Task: estimate the phonons at Γ and the response to a field (r2SCAN+rVV10) result for changchengite (BiIrS).
Answer: static dielectric constant used in AMSET 25.6 and effective polar optical phonon energy 20 meV

Q: What does phonons at Γ and the response to a field (r2SCAN+rVV10) give for K2SnSe3 (P-1)?
A: The static dielectric constant used in AMSET is 7.6 and the effective polar optical phonon energy is 19 meV.

Task: estimate the phonons at Γ and the response to a field (r2SCAN) result for BeCdSi2As4 (I-4) (temperature: 600, bands: hse06, carriers: holes, doping: 19).
Answer: static dielectric constant used in AMSET 12.3 and effective polar optical phonon energy 39 meV

Task: estimate the phonons at Γ and the response to a field (r2SCAN) result for Ag2MgSiS4 (I-42m).
Answer: static dielectric constant used in AMSET 7.7 and effective polar optical phonon energy 41 meV

Task: estimate the phonons at Γ and the response to a field (r2SCAN) result for Ag2GaAlS4 (I-4).
Answer: static dielectric constant used in AMSET 8.3 and effective polar optical phonon energy 39 meV

Q: What does phonons at Γ and the response to a field (r2SCAN) give for CuGa3P2Se2 (P-4m2)?
A: The static dielectric constant used in AMSET is 11.6 and the effective polar optical phonon energy is 37 meV.

Task: estimate the phonons at Γ and the response to a field (r2SCAN) result for MgSiAsP (Cc) (temperature: 600, bands: hse06, carriers: electrons, doping: 19).
Answer: static dielectric constant used in AMSET 10.5 and effective polar optical phonon energy 49 meV

Q: What does phonons at Γ and the response to a field (r2SCAN) give for Sc2SeS2 (Immm)?
A: The static dielectric constant used in AMSET is 18.4 and the effective polar optical phonon energy is 43 meV.

Task: estimate the phonons at Γ and the response to a field (r2SCAN) result for LaP2 (Cc).
Answer: static dielectric constant used in AMSET 22.4 and effective polar optical phonon energy 28 meV

Task: estimate the phonons at Γ and the response to a field (r2SCAN+rVV10) result for sulvanite-type Cu3TaTe4.
Answer: static dielectric constant used in AMSET 9.2 and effective polar optical phonon energy 17 meV

Q: What does phonons at Γ and the response to a field (r2SCAN) give for CuIn3P2S2 (Fmm2) (temperature: 600, bands: hse06, carriers: electrons, doping: 19)?
A: The static dielectric constant used in AMSET is 13.4 and the effective polar optical phonon energy is 34 meV.

Q: What does phonons at Γ and the response to a field (r2SCAN+U) give for La3CuO6 (P2/m)?
A: The static dielectric constant used in AMSET is 18.4 and the effective polar optical phonon energy is 50 meV.

Q: What does phonons at Γ and the response to a field (r2SCAN+rVV10) give for ZnAs2 (P21/c)?
A: The static dielectric constant used in AMSET is 12.7 and the effective polar optical phonon energy is 21 meV.

Q: What does phonons at Γ and the response to a field (r2SCAN) give for TlUO2(HSeO3)(SeO3) (P2_1/c)?
A: The static dielectric constant used in AMSET is 11.3 and the effective polar optical phonon energy is 30 meV.

Q: What does phonons at Γ and the response to a field (r2SCAN+rVV10) give for Sc2GeI2 (R-3m) (temperature: 900, bands: hse06, carriers: holes, doping: 19)?
A: The static dielectric constant used in AMSET is 20.1 and the effective polar optical phonon energy is 31 meV.

Task: estimate the phonons at Γ and the response to a field (r2SCAN+rVV10) result for MgAl2Te4 (I-4) (temperature: 300, carriers: electrons, doping: 19).
Answer: static dielectric constant used in AMSET 8.5 and effective polar optical phonon energy 34 meV

Q: What does phonons at Γ and the response to a field (r2SCAN+rVV10) give for CaCu2O4 (I4_1/a)?
A: The static dielectric constant used in AMSET is 11.4 and the effective polar optical phonon energy is 48 meV.

Q: What does phonons at Γ and the response to a field (r2SCAN) give for Zn2OS (I-42d)?
A: The static dielectric constant used in AMSET is 9.6 and the effective polar optical phonon energy is 55 meV.

Q: What does phonons at Γ and the response to a field (r2SCAN) give for KAlH2 (Cmcm)?
A: The static dielectric constant used in AMSET is 8.0 and the effective polar optical phonon energy is 32 meV.

Q: What does phonons at Γ and the response to a field (r2SCAN+rVV10) give for LaY3S6 (P2_1/m)?
A: The static dielectric constant used in AMSET is 15.2 and the effective polar optical phonon energy is 40 meV.

Task: estimate the phonons at Γ and the response to a field (r2SCAN) result for MgB4 (Pnma).
Answer: static dielectric constant used in AMSET 21.9 and effective polar optical phonon energy 37 meV

Task: estimate the phonons at Γ and the response to a field (r2SCAN+U) result for NaNiIO6 (P312).
Answer: static dielectric constant used in AMSET 8.5 and effective polar optical phonon energy 46 meV

Task: estimate the phonons at Γ and the response to a field (r2SCAN+rVV10) result for Cd2ZnSe3 (Imm2).
Answer: static dielectric constant used in AMSET 9.8 and effective polar optical phonon energy 27 meV

Task: estimate the phonons at Γ and the response to a field (r2SCAN+rVV10) result for Li5InS4 (Pmmn).
Answer: static dielectric constant used in AMSET 8.4 and effective polar optical phonon energy 44 meV